Calculated properties

RPBE on r²SCAN+rVV10 geometries gives an orthorhombic (Pca2_1) Hf0.5Zr0.5O2(001) ferroelectric capacitor with W(110) electrodes at zero bias (single-domain ordered-alloy slab with 6 cation planes, bcc tungsten strained to fit it, atomically abrupt interfaces, polarization measured from the cubic fluorite structure) (remark: the same calculation in r2SCAN+rVV10 missed its lab check; the film is so thin that its interfaces distort its middle; includes any change in the interface's bonding) an electron barrier with polarization pointing away from the electrode minus that with it pointing toward the electrode of -0.23 eV.